Relaxed structures from a DFT study of a Se vacancy near the interface of amorphous Al2O3 on monolayer WSe2

They can include metastable forms and reference structures, such as a clean host or a free molecule. Learned potentials proposed many of the starting structures, and made any amorphous part.

A periodic cell (Al64H8O100Se31W16, charge -4), relaxed in r2SCAN+rVV10:
219
Lattice="13.1978 0 0 0 11.4296 0 0 0 19.3007" pbc="T T T"
Se 10.187 0.247 1.435
Se 11.852 8.807 1.381
Se 8.472 3.135 1.486
Se 0.254 0.221 1.57
Se 3.563 0.239 1.614
Se 6.883 0.236 1.646
Se 1.886 3.133 1.592
Se 5.18 3.098 1.61
Se 0.189 5.932 1.62
Se 3.524 5.973 1.613
Se 6.828 5.968 1.616
Se 5.213 8.849 1.568
Se 8.488 8.838 1.642
Se 11.689 3.091 1.692
Se 10.083 6.008 1.736
Se 1.884 8.766 1.657
W 11.726 10.589 3.12
W 9.907 2.048 3.193
W 0.246 2.146 3.245
W 10.319 8.04 3.236
W 3.5 2.159 3.271
W 6.923 2.226 3.256
W 8.41 4.907 3.292
W 1.861 5.013 3.277
W 5.172 5.011 3.272
W 11.767 4.998 3.313
W 0.076 7.87 3.264
W 3.639 7.878 3.287
W 6.764 7.871 3.281
W 1.889 10.724 3.251
W 5.198 10.693 3.291
W 8.689 10.832 3.251
Se 0.134 0.203 4.816
Se 3.533 0.257 4.938
Se 6.959 0.278 4.901
Se 11.661 2.965 4.87
Se 1.857 3.114 4.934
Se 5.192 3.091 4.924
Se 6.818 5.95 4.942
Se 3.524 5.953 4.944
Se 10.088 6.047 4.869
Se 1.858 8.772 4.868
Se 8.543 8.877 4.881
Se 8.503 3.037 5.045
Se 0.206 5.952 4.967
Se 5.215 8.853 5.025
Se 11.772 8.943 5.052
H 1.973 10.994 6.947
H 1.563 8.047 7.009
H 7.485 9.23 6.962
H 9.637 6.206 7.247
O 12.502 0.774 7.721
O 7.09 9.708 7.724
O 9.863 10.487 7.744
O 1.679 10.645 7.803
O 1.449 7.745 7.945
O 1.528 2.444 7.969
O 9.565 5.583 7.983
Al 10.792 0.602 8.094
O 4.331 7.671 8.087
O 9.273 1.333 8.25
O 6.977 6.268 8.177
O 7.145 3.579 8.327
Al 5.483 9.095 8.35
O 12.296 9.139 8.348
Al 8.195 11.123 8.335
O 4.407 2.094 8.419
O 12.149 6.143 8.445
O 6.856 0.836 8.478
Al 13.103 2.354 8.469
O 11.757 3.373 8.452
O 4.466 4.922 8.529
Al 13.187 10.719 8.536
O 4.425 10.494 8.62
Al 5.456 3.492 8.655
Al 13.006 7.542 8.685
Al 8.051 5.105 8.824
Al 11.001 4.884 8.854
Al 5.466 6.483 8.865
Al 5.236 0.61 9.007
Al 2.842 7.487 8.998
Al 10.711 9.608 8.99
Al 2.744 2.175 9.092
Al 8.252 2.433 9.085
Al 2.628 10.449 9.346
O 9.367 3.821 9.556
O 11.485 11.181 9.659
O 6.05 8.235 9.764
O 2.43 6.023 9.874
O 9.915 8.397 9.879
O 2.839 0.641 10.03
O 0.873 10.281 10.014
O 8.472 10.667 10.09
Al 3.732 4.782 10.204
O 3.01 8.835 10.187
O 0.092 1.894 10.253
O 2.596 3.352 10.45
O 5.366 3.58 10.515
O 0.251 7.606 10.457
O 5.047 6.116 10.641
O 7.868 1.933 10.723
O 7.706 5.192 10.688
O 10.717 5.64 10.683
O 5.232 0.801 10.756
Al 12.081 0.862 11.132
Al 1.113 6.146 11.109
Al 8.637 9.131 11.076
Al 9.307 4.533 11.245
O 0.167 4.62 11.259
Al 10.798 7.412 11.265
Al 8.674 0.446 11.448
Al 5.853 7.817 11.433
Al 0.107 9.374 11.351
Al 1.023 2.967 11.493
Al 6.266 1.981 11.594
Al 6.146 4.902 11.593
Al 3.644 0.771 11.668
O 10.369 1.064 11.662
O 11.591 9.004 11.731
O 9.183 7.628 11.953
Al 3.106 8.845 11.973
O 7.003 9.088 11.987
O 10.551 3.615 12.175
Al 11.818 4.881 12.16
O 12.763 10.99 12.24
O 3.726 10.519 12.401
O 2.103 6.365 12.493
O 1.43 9.032 12.542
O 9.189 10.244 12.47
O 7.181 0.548 12.595
O 2 1.152 12.558
O 6.54 6.529 12.63
O 11.777 6.633 12.648
O 4.49 7.963 12.597
O 12.672 1.999 12.665
O 6.702 3.45 12.657
O 4.43 2.042 12.806
O 4.615 4.943 13.021
O 1.912 3.615 13.054
O 8.862 5.286 13.143
Al 8.201 6.913 13.13
Al 10.945 10.156 13.069
Al 10.711 2.063 13.213
Al 0.446 0.663 13.477
Al 7.478 9.85 13.559
O 8.853 2.363 13.748
Al 2.748 5.269 13.704
O 12.345 4.455 13.815
Al 5.099 6.654 13.776
Al 2.871 2.123 13.897
Al 5.357 3.39 13.922
O 10.928 0.228 14.066
Al 8.231 3.983 14.107
Al 4.063 10.539 14.134
Al 7.656 1.166 14.171
Al 11.909 7.228 14.282
O 7.993 8.21 14.315
Al 1.293 9.127 14.288
Al 0.604 3.708 14.367
O 11.075 8.848 14.379
O 5.695 10.126 14.612
O 0.618 10.712 14.703
O 3.665 6.384 14.807
O 2.996 9.264 14.841
O 8.06 11.012 14.794
O 3.468 0.621 14.871
O 1.097 2.033 14.855
O 6.275 1.967 14.945
O 3.808 3.368 14.943
O 6.674 4.476 14.877
O 0.31 7.807 14.94
O 11.099 2.486 14.958
O 1.543 5.052 15.037
Al 11.339 4.209 15.308
O 11.161 6.078 15.434
O 5.937 7.146 15.421
O 9.392 4.298 15.739
Al 10.785 0.841 15.753
Al 7.658 7.822 16.047
Al 10.688 9.134 16.127
O 12.913 3.781 16.22
O 9.035 1.378 16.339
Al 4.498 6.608 16.32
Al 5.893 10.309 16.396
O 12.41 0.737 16.529
O 9.517 7.894 16.489
Al 0.332 10.767 16.545
Al 3.361 0.677 16.65
Al 6.713 4.87 16.582
Al 9.726 6.127 16.611
O 10.065 10.672 16.558
Al 8.363 11.074 16.55
Al 6.212 1.925 16.72
Al 0.501 2.063 16.691
Al 3.74 3.626 16.703
Al 1.008 4.958 16.716
Al 3.151 9.132 16.671
O 7.861 6.164 16.815
Al 0.318 7.983 16.791
O 7.305 9.383 16.808
O 12.283 9.254 16.863
Al 9.064 2.986 16.991
O 4.934 4.969 16.972
O 1.468 9.353 16.984
O 4.203 10.546 16.953
O 6.72 0.309 17.075
O 1.666 0.647 17.061
O 4.465 2.033 17.153
O 7.263 3.282 17.262
O 2.106 3.663 17.256
O 3.88 7.78 17.348
O 0.66 6.459 17.428
O 10.469 2.973 17.988
O 10.538 5.551 18.011
H 10.655 3.908 18.249
O 13.118 2.356 18.415
H 12.146 2.5 18.531
H 10.366 5.876 18.913
H 0.424 2.672 19.189

A periodic cell (Al64H8O100Se31W16, charge -4), relaxed in r2SCAN+rVV10:
219
Lattice="13.1978 0 0 0 11.4296 0 0 0 19.3007" pbc="T T T"
Se 11.991 9.07 1.427
Se 10.298 0.54 1.464
Se 8.628 3.38 1.544
Se 8.596 9.041 1.515
Se 0.334 0.475 1.642
Se 3.707 0.506 1.593
Se 7.069 0.476 1.645
Se 5.339 3.345 1.605
Se 2.042 3.37 1.6
Se 11.898 3.421 1.631
Se 0.355 6.216 1.632
Se 3.678 6.208 1.591
Se 6.976 6.206 1.608
Se 2.029 9.056 1.631
Se 5.345 9.092 1.594
Se 10.261 6.284 1.738
W 10.245 2.395 3.181
W 10.359 8.338 3.233
W 11.747 10.816 3.185
W 8.867 10.851 3.211
W 3.682 2.402 3.275
W 0.364 2.466 3.255
W 7.046 2.458 3.261
W 8.577 5.196 3.285
W 2.035 5.271 3.274
W 5.319 5.257 3.27
W 11.945 5.251 3.316
W 0.304 8.14 3.27
W 3.724 8.1 3.268
W 6.961 8.114 3.259
W 2.062 10.985 3.253
W 5.345 10.974 3.273
Se 0.255 0.471 4.798
Se 7.171 0.47 4.847
Se 5.353 3.343 4.938
Se 11.863 3.279 4.933
Se 2.025 3.364 4.933
Se 3.682 6.202 4.947
Se 6.972 6.208 4.93
Se 10.252 6.314 4.861
Se 2.025 9.055 4.891
Se 5.344 9.084 4.95
Se 3.695 0.507 4.951
Se 8.692 3.283 4.971
Se 0.374 6.225 4.955
Se 8.647 9.076 4.976
Se 11.925 9.141 5.065
H 7.417 9.243 6.935
H 1.527 8.008 7.029
H 1.883 11 6.957
H 9.618 6.149 7.231
O 12.458 0.708 7.721
O 7.042 9.675 7.738
O 9.825 10.43 7.759
O 1.628 10.618 7.811
O 1.489 2.389 7.96
O 9.537 5.507 7.95
O 1.418 7.709 7.957
Al 10.752 0.544 8.099
O 4.307 7.638 8.091
O 9.234 1.279 8.246
O 6.946 6.209 8.181
O 7.106 3.525 8.318
Al 8.158 11.075 8.34
O 4.368 2.053 8.416
O 12.126 6.066 8.445
Al 5.45 9.059 8.377
O 12.251 9.069 8.366
O 6.824 0.802 8.493
Al 13.065 2.286 8.466
O 11.711 3.296 8.458
O 4.426 4.885 8.527
Al 13.137 10.656 8.545
Al 5.416 3.455 8.648
O 4.386 10.456 8.624
Al 12.968 7.475 8.692
Al 10.964 4.815 8.846
Al 8.024 5.043 8.815
Al 5.438 6.438 8.867
Al 5.197 0.573 9.007
Al 2.817 7.443 9.005
Al 10.667 9.547 9.003
Al 2.703 2.13 9.088
Al 8.199 2.367 9.08
Al 2.585 10.408 9.346
O 9.324 3.762 9.545
O 11.45 11.12 9.666
O 6.027 8.183 9.775
O 2.398 5.979 9.88
O 9.867 8.335 9.887
O 2.8 0.597 10.033
O 0.837 10.217 10.017
O 8.429 10.61 10.096
Al 3.699 4.734 10.207
O 2.984 8.794 10.187
O 0.058 1.832 10.255
O 2.554 3.306 10.448
O 5.321 3.538 10.509
O 0.214 7.541 10.462
O 5.015 6.07 10.643
O 7.838 1.881 10.729
O 7.67 5.129 10.689
O 10.676 5.575 10.68
O 5.194 0.753 10.756
Al 12.046 0.799 11.137
Al 1.076 6.082 11.114
Al 8.588 9.069 11.08
Al 9.269 4.463 11.238
O 0.124 4.557 11.263
Al 10.75 7.346 11.271
Al 5.815 7.754 11.441
Al 0.07 9.307 11.353
Al 8.638 0.386 11.453
Al 0.985 2.909 11.491
Al 6.238 1.918 11.6
Al 6.11 4.843 11.594
Al 3.608 0.719 11.671
O 10.333 0.999 11.666
O 11.553 8.934 11.735
O 9.135 7.564 11.957
Al 3.079 8.805 11.971
O 6.958 9.029 11.998
O 10.509 3.548 12.174
Al 11.776 4.813 12.165
O 12.728 10.923 12.24
O 3.698 10.468 12.407
O 2.056 6.284 12.505
O 1.401 8.965 12.538
O 9.148 10.178 12.473
O 7.144 0.491 12.596
O 1.963 1.083 12.565
O 6.5 6.466 12.637
O 4.445 7.902 12.599
O 12.631 1.93 12.669
O 6.661 3.388 12.657
O 11.725 6.562 12.655
O 4.389 1.98 12.814
O 4.575 4.881 13.023
O 1.869 3.542 13.06
Al 8.161 6.845 13.139
Al 10.902 10.081 13.072
Al 10.673 1.995 13.217
O 8.825 5.221 13.158
Al 0.409 0.591 13.477
Al 7.44 9.78 13.57
Al 2.702 5.195 13.717
O 8.815 2.296 13.757
O 12.299 4.383 13.825
Al 5.051 6.59 13.778
Al 2.831 2.056 13.904
Al 5.318 3.327 13.923
O 10.886 0.154 14.064
Al 8.194 3.916 14.115
Al 4.025 10.482 14.143
Al 7.615 1.1 14.177
Al 11.866 7.151 14.29
O 7.957 8.145 14.323
Al 1.261 9.049 14.284
Al 0.559 3.633 14.371
O 11.031 8.772 14.382
O 5.655 10.064 14.622
O 0.583 10.633 14.698
O 3.62 6.313 14.816
O 2.962 9.197 14.841
O 8.021 10.947 14.798
O 3.423 0.559 14.885
O 1.05 1.957 14.861
O 3.769 3.306 14.943
O 6.636 4.402 14.884
O 0.273 7.731 14.933
O 6.235 1.899 14.952
O 11.06 2.41 14.966
O 1.492 4.976 15.046
Al 11.3 4.134 15.322
O 5.892 7.085 15.416
O 11.126 6.005 15.456
Al 10.739 0.758 15.751
O 9.358 4.224 15.757
Al 7.613 7.751 16.05
Al 10.644 9.054 16.131
O 12.868 3.697 16.24
Al 4.463 6.54 16.324
O 9.001 1.303 16.354
Al 5.848 10.239 16.407
O 12.365 0.638 16.518
O 9.475 7.817 16.5
Al 0.289 10.677 16.536
Al 6.676 4.791 16.59
Al 9.677 6.049 16.624
O 10.022 10.592 16.558
Al 8.32 10.999 16.558
Al 3.314 0.614 16.666
Al 6.175 1.852 16.728
Al 0.446 1.978 16.69
Al 3.708 3.559 16.705
Al 0.97 4.871 16.733
Al 3.113 9.062 16.671
O 7.812 6.094 16.811
Al 0.279 7.899 16.783
O 7.263 9.312 16.81
O 12.242 9.167 16.86
Al 9.033 2.91 17.009
O 4.902 4.902 16.977
O 1.427 9.27 16.978
O 4.157 10.48 16.962
O 6.679 0.237 17.082
O 1.614 0.569 17.077
O 4.429 1.965 17.159
O 7.231 3.207 17.274
O 2.081 3.593 17.255
O 0.61 6.378 17.43
O 3.849 7.715 17.351
O 10.445 2.901 18.003
O 10.425 5.453 18.05
H 10.598 3.839 18.286
O 13.049 2.323 18.408
H 12.055 2.434 18.405
H 10.363 5.885 18.922
H 0.087 1.703 19.14

A periodic cell (Al64H8O100Se31W16, charge -3, net moment 1 μB), relaxed in r2SCAN+rVV10:
219
Lattice="13.1978 0 0 0 11.4296 0 0 0 19.3007" pbc="T T T"
Se 10.286 0.298 1.425
Se 8.565 3.177 1.526
Se 11.94 8.829 1.469
Se 0.354 0.264 1.571
Se 3.66 0.29 1.603
Se 6.98 0.292 1.633
Se 1.971 3.166 1.596
Se 5.274 3.154 1.606
Se 0.295 5.973 1.623
Se 3.63 6.006 1.605
Se 6.943 6.018 1.615
Se 1.994 8.834 1.62
Se 5.313 8.881 1.614
Se 8.592 8.919 1.624
Se 11.785 3.138 1.705
Se 10.203 6.038 1.733
W 11.822 10.678 3.127
W 10.012 2.074 3.21
W 10.336 8.041 3.248
W 1.997 10.765 3.248
W 0.336 2.173 3.252
W 3.606 2.202 3.267
W 6.985 2.261 3.261
W 8.53 4.98 3.3
W 11.875 5.045 3.326
W 1.967 5.059 3.278
W 5.282 5.062 3.273
W 0.281 7.898 3.263
W 3.676 7.902 3.275
W 6.935 7.917 3.277
W 5.301 10.774 3.285
W 8.778 10.919 3.254
Se 0.238 0.241 4.832
Se 3.632 0.306 4.941
Se 7.047 0.333 4.914
Se 11.763 3.006 4.883
Se 1.956 3.15 4.929
Se 5.28 3.146 4.929
Se 3.63 5.997 4.944
Se 6.929 6.008 4.949
Se 10.204 6.076 4.898
Se 1.978 8.842 4.893
Se 8.647 8.968 4.901
Se 8.586 3.082 5.029
Se 0.319 5.998 4.972
Se 5.307 8.881 4.956
Se 11.881 8.958 4.978
H 1.547 8.057 7.03
H 1.911 11.052 6.972
H 7.485 9.113 7.067
H 9.612 6.271 7.319
O 12.46 0.76 7.707
O 7.044 9.687 7.722
O 9.828 10.47 7.745
O 1.636 10.643 7.806
O 1.497 2.416 7.949
O 9.536 5.576 7.982
O 1.426 7.742 7.953
Al 10.755 0.586 8.098
O 4.312 7.669 8.088
O 9.235 1.321 8.238
O 6.953 6.263 8.168
O 7.122 3.567 8.324
O 12.262 9.129 8.337
Al 8.159 11.11 8.338
O 4.376 2.089 8.411
O 11.731 3.368 8.435
O 12.117 6.141 8.419
Al 5.449 9.09 8.394
O 6.811 0.804 8.458
Al 13.071 2.34 8.46
O 4.446 4.912 8.527
Al 13.144 10.714 8.549
O 4.386 10.485 8.616
Al 5.432 3.479 8.666
Al 12.976 7.535 8.69
Al 8.023 5.098 8.828
Al 10.979 4.878 8.854
Al 5.445 6.471 8.87
Al 5.196 0.603 9.005
Al 2.822 7.479 9.005
Al 10.679 9.595 8.998
Al 2.71 2.166 9.084
Al 8.239 2.433 9.088
Al 2.589 10.44 9.35
O 9.346 3.816 9.551
O 11.459 11.169 9.655
O 6.034 8.213 9.779
O 2.404 6.012 9.869
O 9.88 8.377 9.874
O 2.81 0.633 10.025
O 0.842 10.262 10.015
O 8.446 10.651 10.088
O 0.063 1.88 10.242
Al 3.704 4.771 10.203
O 2.988 8.827 10.188
O 2.564 3.343 10.439
O 5.339 3.568 10.518
O 0.221 7.59 10.456
O 5.019 6.103 10.643
O 7.838 1.917 10.712
O 7.678 5.179 10.686
O 10.696 5.629 10.676
O 5.202 0.79 10.751
Al 12.055 0.853 11.136
Al 1.088 6.132 11.108
Al 8.607 9.116 11.08
Al 9.284 4.527 11.246
O 0.141 4.605 11.252
Al 10.771 7.398 11.265
Al 8.646 0.432 11.447
Al 5.829 7.801 11.448
Al 0.079 9.359 11.355
Al 0.996 2.953 11.488
Al 6.239 1.965 11.593
Al 6.117 4.889 11.598
Al 3.617 0.759 11.665
O 10.341 1.052 11.657
O 11.559 8.992 11.722
O 9.156 7.613 11.954
Al 3.083 8.832 11.976
O 6.977 9.075 11.993
O 10.525 3.603 12.17
Al 11.795 4.867 12.156
O 12.736 10.976 12.238
O 3.702 10.506 12.398
O 2.082 6.349 12.489
O 1.405 9.015 12.539
O 9.161 10.231 12.469
O 7.153 0.54 12.589
O 1.975 1.138 12.554
O 6.516 6.513 12.635
O 11.754 6.619 12.643
O 4.463 7.948 12.605
O 12.649 1.985 12.657
O 6.682 3.437 12.658
O 4.406 2.03 12.804
O 1.888 3.6 13.049
O 4.591 4.928 13.022
O 8.837 5.269 13.141
Al 8.178 6.898 13.135
Al 10.917 10.141 13.066
Al 10.682 2.05 13.211
Al 0.421 0.647 13.473
Al 7.452 9.83 13.566
Al 2.724 5.254 13.703
O 8.828 2.346 13.75
O 12.322 4.439 13.81
Al 5.074 6.639 13.784
Al 2.846 2.108 13.893
Al 5.329 3.375 13.922
O 10.901 0.215 14.059
Al 8.19 3.963 14.089
Al 4.041 10.525 14.13
Al 7.626 1.151 14.166
Al 11.886 7.213 14.277
O 7.97 8.194 14.321
Al 1.271 9.111 14.284
Al 0.581 3.692 14.36
O 11.052 8.833 14.375
O 5.673 10.111 14.611
O 0.594 10.696 14.699
O 3.639 6.365 14.813
O 2.974 9.249 14.839
O 8.033 11 14.792
O 3.444 0.607 14.868
O 1.069 2.018 14.851
O 6.249 1.954 14.945
O 3.779 3.352 14.943
O 6.646 4.461 14.877
O 0.288 7.791 14.936
O 11.075 2.47 14.957
O 1.517 5.037 15.033
Al 11.316 4.196 15.299
O 11.139 6.065 15.429
O 5.91 7.135 15.427
Al 10.759 0.82 15.745
O 9.376 4.285 15.748
Al 7.631 7.807 16.051
Al 10.663 9.113 16.124
O 12.886 3.766 16.222
O 9.02 1.36 16.347
Al 4.473 6.593 16.326
Al 5.869 10.297 16.393
O 12.383 0.715 16.522
O 9.493 7.874 16.494
Al 0.309 10.748 16.538
Al 8.34 11.06 16.547
Al 3.336 0.663 16.645
Al 6.688 4.852 16.582
Al 9.698 6.104 16.598
O 10.04 10.651 16.555
Al 6.188 1.911 16.719
Al 0.471 2.043 16.68
Al 3.711 3.612 16.702
Al 0.981 4.946 16.709
Al 3.128 9.116 16.666
O 7.834 6.148 16.817
Al 0.295 7.965 16.78
O 7.28 9.369 16.812
O 12.257 9.231 16.867
Al 9.046 2.97 16.989
O 4.91 4.952 16.979
O 1.444 9.336 16.984
O 4.179 10.532 16.954
O 6.697 0.296 17.078
O 1.64 0.633 17.059
O 4.439 2.019 17.156
O 7.244 3.265 17.266
O 2.079 3.657 17.266
O 0.628 6.443 17.433
O 3.852 7.765 17.355
O 10.431 2.96 18.024
O 10.497 5.522 18.009
H 10.606 3.904 18.266
O 13.047 2.305 18.406
H 12.066 2.482 18.447
H 10.391 5.921 18.886
H 0.305 2.756 19.135

A periodic cell (Al64H8O100Se31W16, charge -3, net moment 1 μB), relaxed in r2SCAN+rVV10:
219
Lattice="13.1978 0 0 0 11.4296 0 0 0 19.3007" pbc="T T T"
Se 10.348 0.314 1.437
Se 8.626 3.192 1.539
Se 12.002 8.846 1.48
Se 0.416 0.28 1.581
Se 3.722 0.305 1.612
Se 7.043 0.307 1.643
Se 2.032 3.18 1.6
Se 5.337 3.168 1.615
Se 0.357 5.989 1.632
Se 3.693 6.02 1.612
Se 7.007 6.033 1.624
Se 2.055 8.851 1.628
Se 5.375 8.896 1.623
Se 8.654 8.934 1.633
Se 11.845 3.155 1.717
Se 10.267 6.054 1.742
W 11.884 10.695 3.138
W 10.073 2.088 3.221
W 0.4 2.191 3.261
W 3.668 2.217 3.275
W 7.046 2.276 3.273
W 8.594 4.997 3.31
W 2.03 5.072 3.285
W 5.345 5.076 3.282
W 11.938 5.062 3.336
W 0.345 7.914 3.272
W 3.736 7.916 3.282
W 6.997 7.932 3.285
W 10.397 8.057 3.259
W 2.06 10.78 3.257
W 5.363 10.79 3.295
W 8.841 10.932 3.265
Se 0.301 0.259 4.842
Se 3.695 0.321 4.949
Se 7.11 0.346 4.924
Se 11.827 3.023 4.892
Se 2.019 3.165 4.939
Se 5.34 3.161 4.939
Se 10.267 6.091 4.91
Se 2.042 8.858 4.902
Se 8.707 8.982 4.912
Se 8.647 3.098 5.041
Se 0.384 6.013 4.979
Se 3.692 6.011 4.951
Se 6.992 6.024 4.957
Se 5.365 8.894 4.963
Se 11.945 8.973 4.987
H 1.535 8.057 7.032
H 1.887 11.05 6.972
H 7.479 9.097 7.087
H 9.597 6.272 7.322
O 12.443 0.756 7.705
O 7.032 9.682 7.727
O 9.812 10.467 7.747
O 1.618 10.639 7.807
O 1.479 2.413 7.947
O 9.518 5.574 7.98
O 1.409 7.742 7.954
Al 10.739 0.583 8.098
O 4.296 7.666 8.088
O 9.219 1.318 8.24
O 6.936 6.261 8.168
O 7.105 3.564 8.323
O 12.244 9.127 8.341
Al 8.144 11.108 8.338
O 4.359 2.086 8.41
O 11.714 3.367 8.435
O 12.1 6.139 8.418
Al 5.433 9.087 8.395
O 6.793 0.8 8.457
Al 13.053 2.337 8.458
O 4.43 4.909 8.527
O 4.37 10.481 8.616
Al 13.127 10.711 8.55
Al 5.416 3.476 8.665
Al 12.959 7.533 8.689
Al 8.006 5.095 8.827
Al 10.962 4.876 8.853
Al 5.428 6.468 8.87
Al 5.178 0.599 9.004
Al 2.805 7.476 9.006
Al 10.662 9.593 9.001
Al 2.693 2.163 9.082
Al 8.223 2.431 9.088
Al 2.572 10.437 9.351
O 9.329 3.814 9.551
O 11.443 11.168 9.656
O 6.016 8.209 9.78
O 2.386 6.01 9.868
O 9.862 8.374 9.875
O 2.793 0.63 10.024
O 0.825 10.259 10.017
O 8.43 10.649 10.088
O 0.045 1.877 10.241
Al 3.687 4.768 10.202
O 2.971 8.824 10.189
O 2.547 3.34 10.438
O 5.323 3.564 10.517
O 0.204 7.587 10.456
O 5.001 6.099 10.643
O 7.821 1.914 10.712
O 7.66 5.177 10.685
O 10.679 5.626 10.676
O 5.185 0.786 10.751
Al 12.039 0.851 11.136
Al 1.071 6.129 11.108
Al 8.59 9.114 11.081
Al 9.267 4.525 11.246
O 0.123 4.603 11.252
Al 10.754 7.396 11.265
Al 8.629 0.43 11.447
Al 5.812 7.798 11.449
Al 0.062 9.356 11.356
Al 0.978 2.95 11.487
Al 6.221 1.963 11.592
Al 6.1 4.886 11.598
Al 3.6 0.755 11.665
O 10.324 1.05 11.657
O 11.542 8.989 11.722
O 9.139 7.61 11.955
Al 3.065 8.827 11.976
O 6.96 9.072 11.993
O 10.508 3.6 12.17
Al 11.778 4.864 12.156
O 12.719 10.973 12.239
O 3.685 10.502 12.397
O 2.066 6.347 12.489
O 1.388 9.012 12.54
O 9.145 10.229 12.469
O 7.136 0.537 12.589
O 1.958 1.134 12.554
O 6.499 6.51 12.635
O 11.736 6.617 12.644
O 4.446 7.945 12.605
O 12.633 1.983 12.657
O 6.665 3.435 12.659
O 4.39 2.026 12.803
O 1.872 3.597 13.048
O 4.575 4.925 13.022
O 8.82 5.267 13.141
Al 8.161 6.895 13.135
Al 10.9 10.139 13.066
Al 10.665 2.047 13.211
Al 0.405 0.644 13.473
Al 7.435 9.829 13.565
Al 2.707 5.251 13.702
O 8.811 2.343 13.751
O 12.305 4.436 13.81
Al 5.057 6.635 13.784
Al 2.83 2.105 13.892
Al 5.312 3.372 13.922
O 10.884 0.212 14.06
Al 8.174 3.96 14.09
Al 4.024 10.521 14.13
Al 7.609 1.148 14.166
Al 11.868 7.21 14.278
O 7.953 8.192 14.321
Al 1.254 9.108 14.285
Al 0.563 3.688 14.358
O 11.035 8.83 14.375
O 5.656 10.108 14.611
O 0.577 10.692 14.699
O 3.622 6.361 14.813
O 2.957 9.245 14.839
O 8.016 10.998 14.793
O 3.428 0.603 14.867
O 1.053 2.014 14.851
O 6.232 1.95 14.946
O 3.762 3.348 14.942
O 6.629 4.457 14.878
O 0.271 7.787 14.936
O 11.058 2.468 14.957
O 1.5 5.033 15.032
Al 11.3 4.193 15.3
O 11.123 6.061 15.431
O 5.893 7.131 15.426
Al 10.743 0.817 15.746
O 9.36 4.282 15.749
Al 7.614 7.804 16.051
Al 10.646 9.11 16.124
O 12.869 3.762 16.222
O 9.004 1.357 16.348
Al 4.456 6.589 16.326
Al 5.853 10.294 16.393
O 12.367 0.712 16.522
O 9.476 7.87 16.494
Al 0.292 10.745 16.538
Al 8.323 11.057 16.547
Al 3.32 0.659 16.644
Al 6.671 4.848 16.582
Al 9.68 6.1 16.599
O 10.024 10.648 16.555
Al 6.172 1.908 16.72
Al 0.457 2.039 16.68
Al 3.694 3.608 16.701
Al 0.964 4.942 16.708
Al 3.111 9.112 16.667
O 7.816 6.145 16.817
Al 0.278 7.961 16.781
O 7.264 9.366 16.812
O 12.24 9.228 16.867
Al 9.032 2.967 16.991
O 4.893 4.948 16.979
O 1.427 9.332 16.984
O 4.163 10.528 16.954
O 6.68 0.293 17.079
O 1.625 0.628 17.058
O 4.423 2.016 17.156
O 7.228 3.262 17.267
O 2.061 3.651 17.264
O 0.61 6.439 17.432
O 3.835 7.761 17.355
O 10.419 2.954 18.024
O 10.471 5.516 18.013
H 10.591 3.897 18.271
O 13.034 2.296 18.407
H 12.053 2.471 18.445
H 10.385 5.926 18.887
H 0.287 2.754 19.134
